Calculated properties

- otherwise clean germanium (001)-(2×1) surface, reaction GeCl3* → GeCl2* + Cl* (decomposition of an adsorbed fragment; the group's Cl moves to a surface Ge atom that is two bonds from its site, and its Ge atom bonds to a surface Ge atom that is bonded to its site) at neighbouring atoms of two dimers in one row (Ge-GeCl3 and Ge-Cl), 2.56 nm² simulation cell: HSE06-D3(BJ)//r²SCAN+rVV10 (remark: r2SCAN+rVV10 missed its lab check on barriers; other bonds change too; the forward barrier counts from a state in which a bond has already changed; the surface rearranged as it relaxed) activation barrier (from the start of the path) 1.48 eV, reverse barrier 0.47 eV
- (101)-oriented alpha-cristobalite SiO2 with a silanol number of 4.9 OH/nm2 (all single silanols), reaction O-Si(OEt)3* + NH2 → O-Si(OEt)2(OCHMe)* + NH3 (hydrogen abstraction by a radical; following O-H* + Si(OEt)4 → O-Si(OEt)3* + EtOH; the grafted Si is bonded to one O of the surface), computational cell spanning 1.63 nm^2: r²SCAN+rVV10 (remark: not checked against measurements; depends by tenths of an eV on whether the radical is hydrogen-bonded; depends on whether the radical takes a hydrogen bond) activation barrier (from the adsorbed state) 0.17 eV, transition-state energy (relative to the separated reactants) 0.02 eV, reverse barrier (from the adsorbed products) 0.78 eV, overall barrier (largest rise from any state to a later one, desorption included) 0.27 eV
- β-Si3N4(0001) (NH2: 6.0 nm⁻², NH: 6.0 nm⁻²), etch step (*N)2(*NH)Ti(NH2) + HF(g) → (*N)2(*NH)TiF + NH3(g) (HF replacing NH2; Ti in place of the reacting Si atom), lateral cell size: 1.50 nm²: rev-vdW-DF2//r²SCAN+rVV10 (remark: r2SCAN+rVV10 missed its lab check on barriers; a higher saddle may lie on the way; the saddle covers only a later part of the step) activation barrier (from the start of the path) -0.01 eV, transition-state energy (relative to the separated reactants) -1.29 eV, overall barrier (largest rise from any state to a later one, desorption included) 0.22 eV
- pristine monoclinic WO3(001), etch step *OH + *OH → *O + H2O(g) (H2O forming from OH and a neighbouring OH; once the site has reacted with 2 HF), in-plane supercell area: 1.08 nm2: HSE06-D3(BJ)//r²SCAN+rVV10 (remark: not checked against measurements; the initial surface may have a lower form) activation barrier 0.79 eV, reverse barrier (from the adsorbed products) 1.17 eV
- otherwise H-covered Si(001) with a (2×1) reconstruction, reaction Si3H8(g) → Si3H7* + H* (dissociative adsorption) at neighbouring atoms of two dimers in one row (bare Si and bare Si), 2.36 nm² simulation cell: r²SCAN+rVV10 (remark: this method missed its lab check on barriers) activation barrier (from the adsorbed state) 0.10 eV, transition-state energy (relative to the separated reactants) -0.47 eV, reverse barrier 2.21 eV, overall barrier (largest rise from any state to a later one) 0.10 eV
- OH-covered a-InGaZnO4 with 6.9 OH sites per nm², reaction O-SiH(NMe2)2* + H2O → O-SiH(NMe2)(OH)* + HNMe2 (co-reactant's ligand exchange; following O-H* + SiH(NMe2)3 → O-SiH(NMe2)2* + HNMe2; the grafted Si is bonded to one O of the surface), computational cell spanning 1.16 nm^2: HSE06-D3(BJ)//r²SCAN+rVV10 (remark: r2SCAN+rVV10 missed its lab check on barriers; a higher saddle may lie on the way; one patch of a glass that a learned potential made) activation barrier (largest rise from a minimum to a saddle) 0.78 eV, transition-state energy (relative to the separated reactants) 0.04 eV, reverse barrier (largest rise from a minimum to a saddle) 1.49 eV, overall barrier (largest rise from any state to a later one, desorption included) 1.08 eV
- bare β-Mo2N(001), etch step *Mo + *NH2 + HF(g) → *Mo-F + NH3(g) (HF turning NH2 into NH3; once the site has reacted with 2 HF), 1.44 nm² cell: r²SCAN+rVV10 (remark: not checked against measurements; a barrierless path may exist; a higher saddle may lie on the way; r2SCAN+rVV10's magnetism here may be an artefact; the surface is metastable, as it has a lower form) activation barrier (from the adsorbed state) 0.46 eV, transition-state energy (relative to the separated reactants) -0.50 eV, reverse barrier (from the adsorbed products) 1.09 eV
- bare InN(000-1)-2×2 surface with In adatoms, reaction H2(g) → H* + H* (dissociative adsorption; H goes to the N rest atom and H to the In adatom) at an adatom and the nearest rest atom (bare In and bare N), 1.30 nm² simulation cell: rev-vdW-DF2//r²SCAN+rVV10 (remark: r2SCAN+rVV10 missed its lab check on barriers) activation barrier (from the adsorbed state) 0.27 eV, transition-state energy (relative to the separated reactants) 0.18 eV, reverse barrier 2.57 eV
- bare AlN(000-1)-2×2 surface with Al adatoms, reaction SiH2Cl2(g) → SiH2Cl* + Cl* (dissociative adsorption; SiH2Cl goes to the N rest atom and Cl to the Al adatom) at an adatom and the nearest rest atom (bare Al and bare N), 1.00 nm² simulation cell: r²SCAN+rVV10 (remark: this method missed its lab check on barriers; no saddle was found; the barrier from the intact adsorbed state is unknown) activation barrier (from the start of the path) 0.00 eV
- Si(001)-2×1 slab with Ge as its top layer and no other adsorbates, reaction BCl* → B* + Cl* (decomposition of an adsorbed fragment; the group's Cl moves to a surface Ge atom that is two bonds from its site) bridging the two atoms of one dimer (Ge and Ge), computational cell spanning 2.36 nm^2: HSE06-D3(BJ)//r²SCAN+rVV10 (remark: r2SCAN+rVV10 missed its lab check on barriers; a state with two lone dangling bonds may have a lower, spin-polarized form; the reference surface isn't in its lowest form) activation barrier 1.52 eV, reverse barrier 0.54 eV
- bare Ni(111), etch step HF(g) → F (on 3 Ni) + H (on 3 Ni) (HF breaking its H-F bond), 0.83 nm² cell: r²SCAN+rVV10 (remark: not checked against measurements) activation barrier (from the adsorbed state) 0.48 eV, transition-state energy (relative to the separated reactants) 0.22 eV, reverse barrier 1.41 eV, overall barrier (largest rise from any state to a later one) 0.48 eV
- silicon-rich a-SiN:H ([H] = 13 at.%, cell composition Si52N56H16), reaction Si-Si + HCl → Si-Cl + H-Si of one molecule with one Si-Si bond, reaction at the bond whose TS lies lowest of those examined: rev-vdW-DF2 on r²SCAN+rVV10 geometries (remark: barely checked against measurements; the glass is a bond-switching model; probably about 0.2 eV too low, to judge by coupled cluster on molecules; the molecule may have easier ways to react; the attacked bond doesn't fully break; a higher saddle may lie on the way) activation barrier (from the molecule's lowest state beside the bond) 1.24 eV
- fluorinated wurtzite ZnO(10-10) with 11.9 F/nm², ligand transfer F* + HfCl4 → Cl* + HfFCl3, which hands Cl to a top Zn atom (originally bonded to 4 F and 1 O), in-plane supercell area: 1.34 nm2: ωB97M-V//r²SCAN+rVV10 (remark: r2SCAN+rVV10 missed its lab check on barriers; a higher saddle may lie on the way; the saddle may be that of another motion; the surface is metastable, as it has a lower form) activation barrier (from the adsorbed state) 0.50 eV, transition-state energy (relative to the separated reactants) -1.61 eV, reverse barrier (from the adsorbed products) 0.72 eV
- clean GaP(110), etch step PF3(g) → F (on 1 Ga) + PF2 (on 1 P) (PF3 breaking its P-F bond), in-plane supercell area: 1.25 nm2: ωB97M-V//r²SCAN+rVV10 (remark: not checked against measurements) activation barrier (from the adsorbed state) 0.70 eV, transition-state energy (relative to the separated reactants) 0.25 eV, reverse barrier 0.47 eV, overall barrier (largest rise from any state to a later one) 0.70 eV
- clean m-HfO2(-111), reaction SiH4 → SiH3* + H* (dissociative adsorption), computational cell spanning 1.31 nm^2: HSE06-D3(BJ)//r²SCAN+rVV10 (remark: r2SCAN+rVV10 missed its lab check on barriers; a higher saddle may lie on the way) activation barrier (from the adsorbed state) 0.19 eV, transition-state energy (relative to the separated reactants) -0.74 eV, reverse barrier 0.20 eV, overall barrier (largest rise from any state to a later one) 0.19 eV
- otherwise H-terminated diamond(001)-(2×1) surface, reaction F* + H* → HF(g) (recombinative desorption) at the two atoms of one dimer (C-F and C-H), 1.01 nm² simulation cell: HSE06-D3(BJ)//r²SCAN+rVV10 (remark: r2SCAN+rVV10 missed its lab check on barriers) activation barrier 3.58 eV, reverse barrier (from the adsorbed products) 0.85 eV
- chlorine-treated α-Al2O3(0001) carrying 5.1 terminal Cl/nm² and 5.1 bridging OH/nm², reaction O-H* + SiH(NMe2)3 → O-SiH(NMe2)2* + HNMe2 (first ligand exchange), 1.37 nm² simulation cell: rev-vdW-DF2//r²SCAN+rVV10 (remark: r2SCAN+rVV10 missed its lab check on barriers) activation barrier (from an intermediate) 2.92 eV, transition-state energy (relative to the separated reactants) 1.06 eV, reverse barrier (from an intermediate) 2.27 eV
- 4H-SiC(000-1) fully terminated with H, one per surface C atom, etch step (*Si)2CH2 → the surface without it + CH2(g) (CH2 leaving; once the site has reacted with 1 H2), in-plane supercell area: 0.98 nm2: RPBE//r²SCAN+rVV10 (remark: r2SCAN+rVV10 missed its lab check on barriers; a spin crossing wasn't calculated; no saddle was found; on the hexagonally stacked one of this polytype's two terraces) activation barrier 3.80 eV